First-principles data

MnFe6Co7 [P2/m] / HSE06 / density of states within about 0.4 eV of the Fermi level 0.281 states/eV per atom / spin polarisation near the Fermi level -23.06 % / largest spin moment on one atom 3.620 μB
CrNiP2Sr [F222] / r²SCAN / density of states within about 0.4 eV of the Fermi level 0.607 states/eV per atom
Cu2O4Sc [C2/c], substitutional Zr impurity at the Sc site (Zr(Sc)), on 1 of 4 sublattice sites / GAM (remark: doubtful: the cells may differ in a second way, such as a distortion that only some of them made, so their differences needn't come from the stated change) / density of states within about 0.4 eV of the Fermi level 0.396 states/eV per atom
CoIrSi2Sr2 [P-4m2], neutral Ir on the Si site (Ir(Si)), calculated in a cell of 24 atoms / TASK / density of states within about 0.4 eV of the Fermi level 0.568 states/eV per atom
PtRh3Ni2Al6 [I4mm] / r2SCAN+rVV10 / density of states within about 0.4 eV of the Fermi level 0.375 states/eV per atom / energy of mixing from Rh2NiAl3 and Pt2NiAl3 in the P4/mmm structure -1.923 meV/atom
AgMo5 [C2/m], neutral Ag on the Mo site (Ag(Mo)) (site 3 of 3), calculated in a cell of 36 atoms / BEEF-vdW / density of states within about 0.4 eV of the Fermi level 0.695 states/eV per atom
GaRh5S8 [F222] / r²SCAN / density of states within about 0.4 eV of the Fermi level 0.502 states/eV per atom
Cu4In3Sn [Pmm2] / r²SCAN / density of states within about 0.4 eV of the Fermi level 0.304 states/eV per atom
rock-salt InP [Fm-3m] / optB88-vdW / density of states within about 0.4 eV of the Fermi level 0.522 states/eV per atom
TbRu4P12 [Im-3] / HSE06 / density of states within about 0.4 eV of the Fermi level 0.126 states/eV per atom / spin polarisation near the Fermi level -1.42 % / largest spin moment on one atom 6.035 μB
Al2N8Si3Zn3 [Pm], substitutional C impurity at the N site (C(N)) (site 7 of 8), 12.5% C doping / TASK / density of states within about 0.4 eV of the Fermi level 0.119 states/eV per atom
V2MoFe [P4/mmm] / r²SCAN / density of states within about 0.4 eV of the Fermi level 0.712 states/eV per atom
Sc4RhNi2Zn [R-3m] / PBEsol / density of states within about 0.4 eV of the Fermi level 0.677 states/eV per atom
TaWMo2Se8 [Imm2], V substituting for Mo, 1 in 4 / rVV10 / density of states within about 0.4 eV of the Fermi level 0.477 states/eV per atom
Si7C4Ge3 [P1], neutral Si vacancy (site 2 of 7), 28-atom cell / r²SCAN / density of states within about 0.4 eV of the Fermi level 0.195 states/eV per atom
L10 AuCu, substitutional Sb impurity at the Cu site (Sb(Cu)), on 1 of 16 sublattice sites / LDA / density of states within about 0.4 eV of the Fermi level 0.304 states/eV per atom
Sc2TiN3 [I4/mmm] / LDA / density of states within about 0.4 eV of the Fermi level 0.233 states/eV per atom
rocksalt hafnium nitride, substitutional Al impurity at the Hf site (Al(Hf)), on 1 of 16 sublattice sites / r²SCAN / density of states within about 0.4 eV of the Fermi level 0.274 states/eV per atom
Ni3Pt5Si8 [Pm], neutral Pt monovacancy (V(Pt)) (site 1 of 5), calculated in a cell of 32 atoms / r2SCAN+SOC / density of states within about 0.4 eV of the Fermi level 0.246 states/eV per atom
Hf3N4Ti [P4/mmm], substitutional C impurity at the N site (C(N)) (next to 2 Hf and 4 Ti), on 1 of 16 sublattice sites / PBEsol+U / density of states within about 0.4 eV of the Fermi level 0.332 states/eV per atom
AlAu3Pd4 [I4/mmm], neutral Au monovacancy (V(Au)) (next to 4 Al and 8 Pd), calculated in a cell of 32 atoms / PBEsol / density of states within about 0.4 eV of the Fermi level 0.426 states/eV per atom
Al3Ni2Ru [P-3m1], neutral Al on the Ru site (Al(Ru)), calculated in a cell of 36 atoms / LDA / density of states within about 0.4 eV of the Fermi level 0.464 states/eV per atom
CoFe2Mn2NiPd2 [Fmmm] / WC / density of states within about 0.4 eV of the Fermi level 1.175 states/eV per atom / spin polarisation near the Fermi level -26.07 % / largest spin moment on one atom 3.228 μB
niobium monosulfide [P3m1], substitutional Mo impurity at the Nb site (Mo(Nb)), on 1 of 18 sublattice sites / PBEsol / density of states within about 0.4 eV of the Fermi level 0.581 states/eV per atom
Al3Hf2Sc [Imma] / r²SCAN / density of states within about 0.4 eV of the Fermi level 0.695 states/eV per atom
Co4Fe3Si [I4/mmm] / PBEsol / density of states within about 0.4 eV of the Fermi level 0.834 states/eV per atom / spin polarisation near the Fermi level -51.98 % / largest spin moment on one atom 2.716 μB
GeSc5Te5 [C2/m] / PBEsol / density of states within about 0.4 eV of the Fermi level 0.294 states/eV per atom / shear modulus (Hill average) 38.23 GPa / Young's modulus (Hill average) 94.14 GPa / Poisson's ratio (Hill average) 0.231 / longitudinal speed of sound in a polycrystal 4.433 km/s / transverse speed of sound in a polycrystal 2.621 km/s
L12 MnNi3 [Pm-3m], Pd substituting for Ni, 1 in 24 / PBEsol / density of states within about 0.4 eV of the Fermi level 1.143 states/eV per atom / spin polarisation near the Fermi level 15.76 % / net spin moment of the cell 37.16 μB / largest spin moment on one atom 3.112 μB
S3TaTeW, substitutional Br impurity at the Te site (Br(Te)) in a sheet, on 1 of 6 sublattice sites / mBEEF / density of states within about 0.4 eV of the Fermi level 0.411 states/eV per atom
Ca2P3Pd2Pt2 [I-4m2] / OFR2 / density of states within about 0.4 eV of the Fermi level 0.382 states/eV per atom
Ag2FeO4Zn [P2/m] / BLYP / density of states within about 0.4 eV of the Fermi level 0.342 states/eV per atom / spin polarisation near the Fermi level -69.26 % / largest spin moment on one atom 1.748 μB
SnSi4C3Ge2 [P3m1] / r²SCAN / density of states within about 0.4 eV of the Fermi level 0.138 states/eV per atom